At the rev-vdW-DF2 on r2SCAN+rVV10 geometries level, one Sc atom on free-standing monolayer 1H-MoSe2 with O in place of one Se of the upper face (remark: not checked against measurements) shows a permeation barrier across the sheet, referenced to the lowest-energy site of 2.76 eV.
According to HSE06+rVV10 on r2SCAN+rVV10 geometries, one Re atom on a free-standing h-BN sheet, one layer thick, with a 21.8° grain boundary built from 5-7 dislocation cores with N-N bonds (remark: not checked against measurements; the saddle is unconfirmed; assumes that the spin changes freely) has a permeation barrier across the sheet, referenced to the lowest-energy site of 2.74 eV.
According to RPBE on r2SCAN+rVV10 geometries, one Mn atom on free-standing pristine monolayer 1H-WSe2, at 6% biaxial tension (remark: not checked against measurements; assumes that the spin changes freely) has a permeation barrier across the sheet, referenced to the lowest-energy site of 1.45 eV.
According to r2SCAN+rVV10, one Nb atom on a free-standing octahedral (1T) TiS2 monolayer missing one S atom from its upper face (remark: not checked against measurements; assumes that the spin changes freely; a lower state that displaces an atom of the sheet isn't counted; a site away from the opening is lower) has a permeation barrier across the sheet, referenced to the lowest-energy site of 1.56 eV.
According to r2SCAN+rVV10, one Cd atom on free-standing monolayer 1H-MoTe2 with two Te vacancies, one in each face and as close as they can be (remark: not checked against measurements; may not be converged; at its deepest site the atom has taken the place of one Mo, which it pushed off) has a permeation barrier across the sheet, referenced to the lowest-energy site of 0.88 eV.
At the RPBE on r2SCAN+rVV10 geometries level, one calcium atom on free-standing monolayer 1H-MoSe2 with one molybdenum vacancy (remark: not checked against measurements; leaving the opening costs more) shows a permeation barrier across the sheet, referenced to the lowest-energy site of 1.97 eV.
According to HSE06+rVV10 on r2SCAN+rVV10 geometries, one Nb atom on a free-standing h-BN sheet, one layer thick, with a 21.8° grain boundary built from 5-7 dislocation cores with N-N bonds (remark: not checked against measurements; the highest hop lies on one face, not in the crossing) has a permeation barrier across the sheet, referenced to the lowest-energy site of 3.15 eV.
At the RPBE on r2SCAN+rVV10 geometries level, Al on free-standing pristine 1L 1H-WSe2 under +4% biaxial strain (tensile) (remark: not checked against measurements; at its deepest site the atom has taken the place of one W, which it pushed off) shows a permeation barrier across the sheet, referenced to the lowest-energy site of 1.34 eV.
According to RPBE on r2SCAN+rVV10 geometries, one Hf atom on a free-standing octahedral (1T) SnS2 monolayer missing one S atom from its upper face (remark: not checked against measurements; may not be converged; the highest hop lies on one face, not in the crossing; a lower state that displaces an atom of the sheet isn't counted) has a permeation barrier across the sheet, referenced to the lowest-energy site of 2.74 eV.